First-principles data

rev-vdW-DF2 gives an ordered monolayer of the carboxylic acid C19H38O2 (R-COOH → RCOO* + ½ H2, R = octadecyl) on bare (111)-oriented aluminum surface (3.63 molecules per square nanometre, with 1 in the computational cell) (remark: not checked against measurements) a substrate work function before coating of 4.28 eV.